Computed values

Crystal  Symmetry  Case  Method  Remark  Result  measured
Si5C3Ge2  Imm2  +3% uniaxial strain along [001]  DFT (LDA)  -  density of states within about 0.2 eV of the Fermi energy 0.149 states/eV per atom  -
MgCo4O5  No. 160  -  DFT (PBE)  -  ρ_calc 4.862 g/cm3; mean nearest-neighbour (NN) spacing 1.952 angstrom; a 3.215 angstrom; c lattice constant 38.94 angstrom; mean bond length between the Co site and its 4 nearest neighbours 1.960 angstrom  -
Al5NP3As  No. 8  -  PET-OMat-S (machine-learned potential)  -  B0 86 GPa  -
CsPt2S3  No. 166  -  DFT (r2SCAN)  -  formation energy from the elements -0.85 eV/atom  -
La2ScAlO6  No. 87  -  DFT (PBEsol)  -  conduction-band effective mass 0.67 m₀  -
NaSb  No. 123  -  DFT (PBEsol)  -  ρ_calc 4.789 g/cm3; mean nearest-neighbour (NN) spacing 3.233 angstrom; a 3.233 angstrom; c lattice constant 4.803 angstrom; mean bond length between the Sb site and its 12 nearest neighbours 3.288 angstrom  NaSb (monoclinic, P21/c): density 4.03 g/cm³ (calculated from crystal structure)
BaSr2Ru3O9  No. 123  [100] axis strained by -3%, remaining dimensions unchanged  MACE-MPA-0 (machine-learned potential)  -  E(ε) − E(0) 9.106 meV atom⁻¹; stress along the uniaxial loading direction (positive for tension) -7.888 GPa  -
Ta3Nb  No. 225  -  DFT (PBEsol)  without LO-TO splitting  top zone-centre optical mode 192 cm⁻¹  -
TiVO4  No. 31  -  PET-OMat-S (machine-learned potential)  -  mean atomic volume 16.8 Å^3/atom  -
MgZn5O6  Cm  +2.4% uniaxial strain along [100]  rigid-ion Morse (force field)  -  E(ε) − E(0) 2.107 meV atom⁻¹; stress along the uniaxial loading direction (positive for tension) 2.454 GPa  -
InGa3TeSe3  No. 156  (0001) in-plane biaxial strain of +3%  PBE+D3(BJ)  -  a 4.023 angstrom; c lattice constant 15.91 angstrom; ρ_calc 5.125 g/cm3; mean nearest-neighbour (NN) spacing 2.569 angstrom; d_min(Se–first shell) 2.552 angstrom; maximum distance from Se to its first-shell neighbors 2.559 angstrom  -
Na2TeO3 (disodium tellurite)  No. 28  uniaxial strain ∥ [100]: +0.75%  RPBE  doubtful: it includes the strain energy of another functional's geometry  E(ε) − E(0) -2.159 meV atom⁻¹  -
SnGe  No. 44  -  DFT (PBEsol)  -  mean atomic volume 28.6 Å^3/atom  -
CdBr2 (cadmium(II) bromide)  -  2D sheet  PBE0@PBE  -  VBM depth below vacuum 8.54 eV  -
312 MAX phase Ti3C2Ge  -  -  DFT (PBEsol)  -  ρ_calc 5.535 g/cm3; mean nearest-neighbour (NN) spacing 2.201 angstrom; a 3.065 angstrom; c lattice constant 17.71 angstrom; mean bond length between the Ge site and its 6 nearest neighbours 2.730 angstrom  density 5.55 g/cm³ (theoretical density from lattice parameters), a = 3.09, c = 17.76 Å
pyrite iridium dioxide  -  -  optB88-vdW  -  polycrystalline transverse sound velocity 3.368 km s⁻¹; Debye temperature derived from elastic moduli 521.4 K  -
Mg3GeO4  No. 8  pressurized to 9 GPa  rev-vdW-DF2  -  mean atomic volume 10.0 Å^3/atom  -
Sc5NiSb3  No. 193  -  MACE-MPA-0 (machine-learned potential)  -  mean atomic volume 21.3 Å^3/atom  -
Sn2SeTe  No. 166  -  DFT (PBEsol)  -  mean atomic volume 28.5 Å^3/atom  -
Co3Fe  No. 221  -  DFT (PBE)  -  density of states within about 0.2 eV of the Fermi energy 1.037 states/eV per atom; mean carrier speed at the Fermi energy 3.348 10⁵ m/s; degree of spin polarisation around EF -65.70 %; largest local spin magnetic moment μ_spin 2.605 μB  -
CdZn2S3  P3m1  -  DFT (PBE)  -  mean atomic volume 22.1 Å^3/atom  -
ReMo3SSe7  No. 156  -  PBE+D3(BJ)  -  calculated band gap 0.00 eV  -
Fe2S3 (ferric sulfide)  No. 167  -  DFT (PBE)  -  a 5.835 angstrom; c lattice constant 14.00 angstrom; ρ_calc 5.017 g/cm3; mean nearest-neighbour (NN) spacing 2.251 angstrom; d_min(Fe–first shell) 2.251 angstrom; maximum distance from Fe to its first-shell neighbors 2.257 angstrom  Fe2S3 (phase not stated): density 4.3 g/cm³ (293 K)
HfSnO4  No. 123  -  DFT (LDA)  doubtful  static dielectric constant ε0 27.7  -
Cs2Pb2Cl3I3  No. 25  -  HSE06@PBE  -  calculated min. direct gap 2.419 eV  -
CdHgTe2  No. 156  (0001) in-plane biaxial strain of +2%  Stillinger-Weber (force field)  -  E(ε) − E(0) 6.173 meV atom⁻¹; average in-plane normal stress (+ tensile, − compressive) 1.431 GPa  -
L12 Fe3Ni  -  [001] axis strained by +1%, remaining dimensions unchanged  DFT (PBE)  -  calculated band gap 0.00 eV  -
ZrCl3  P63/mcm  +2% biaxial strain in the (11-20) plane, other dimensions held  PBE+D3(BJ)  doubtful  density of states within about 0.2 eV of the Fermi energy 0.408 states/eV per atom  -
Pt2Co2SiGe3  No. 6  -  MACE-MPA-0 (machine-learned potential)  without LO-TO splitting  top zone-centre optical mode 393 cm⁻¹  -
CuCoNi2  No. 216  -  DFT (PBE)  -  ρ_calc 8.878 g/cm3; mean nearest-neighbour (NN) spacing 2.442 angstrom; a 5.641 angstrom; mean bond length between the Cu site and its 8 nearest neighbours 2.442 angstrom  -
TiOCl (titanium(III) oxychloride)  -  2D sheet  hybrid DFT (HSE06)  doubtful: this k-mesh is coarse for a metal  vacuum work function 5.00 eV  -
gray selenium (Se)  -  [11-20] axis strained by -2.25%, remaining dimensions unchanged  revPBE+D3  -  wavenumber of the lowest-lying optical phonon at the Brillouin zone centre (negative if imaginary) 112.0 cm⁻¹  -